{"compound": "BaF6Sn2", "space_group": "Immm, no. 71", "method": "optB88-vdW", "m_e* [m₀]": 0.85}
{"compound": "Br2H3ITe3Th3", "space_group": "Cm, no. 8", "system": "same cell size and shape as Th3Se3H3IBr2", "method": "HSE06+D3(BJ)", "lowest optical-branch frequency at the BZ center (negative for an imaginary mode) [cm⁻¹]": 56.15}